First-principles data

Cr solute at the Σ5(210)[001] STGB in fcc Rh, one solute atom per 0.81 nm²; DFT (r2SCAN) (remark: not checked against measurements; the host has moments that may be an artifact); surface segregation energy from a substitutional site in bulk Rh, solute left at its as-cleaved site (negative if bound): 0.07 eV